First-principles data

Task: estimate the HSE06 on r2SCAN+rVV10 geometries result for Ca-W co-doped m-HfO2 (P21/c), 6.25 cat% Ca and 6.25 cat% W (relaxed lattice parameters and positions (zero stress), one Hf28Ca2W2O64 SQS, no configurational averaging) (remark: not checked against measurements).
Answer: highest filled level relative to the polar Pca21 phase's (aligned at the anions) 0.01 eV and lowest empty level relative to the polar Pca21 phase's (aligned at the anions) -0.09 eV

Q: What does HSE06 on r2SCAN+rVV10 geometries give for zinc- and tungsten-codoped Hf0.5Zr0.5O2, space group Pbcn (No. 60), cation-site fractions 3.12% Zn and 3.12% W (relaxed lattice parameters and positions (zero stress), one Hf15Zr15ZnWO64 SQS, no configurational averaging) (remark: not checked against measurements)?
A: The highest filled level relative to the polar Pca21 phase's (aligned at the anions) is -0.21 eV and the lowest empty level relative to the polar Pca21 phase's (aligned at the anions) is 0.24 eV.